Formula	Space group	Theory	Computed bandgap energy [eV]
BeGaAsTe	P3m1, trigonal	DD-RSH-CAM with spin-orbit coupling	1.56
MgBeMn2Al4Mo3O16	P3m1, trigonal	DFT-HSE06	2.38